Simulation summary

crystal	symmetry	case	method	remark	result
tetragonal GeSc<sub>2</sub>Te<sub>4</sub>	No. 82	-	MS1	-	average volume per atom 38 Å³/atom
pseudobrookite-type aluminium titanate	-	B on the Al site (BAl), 1-in-12 replacement	DFT-LDA	doubtful: it includes the strain energy of another functional's geometry	substitution energy E<sub>sub</sub> 3.2 eV
tetragonal Ir<sub>4</sub>Zn<sub>3</sub>Si	No. 139	neutral O in an interstitial position (O<sub>i</sub>), 32-atom supercell, referenced to the pure elements	HSE06 hybrid DFT	doubtful: it includes the strain energy of another functional's geometry	E<sub>f</sub> 1.9 eV
ferruccite (sodium fluoroborate)	No. 63	(100) slab, 10.2 Å thick film	HSE06@PBE	-	calculated minimum direct band gap 10.23 eV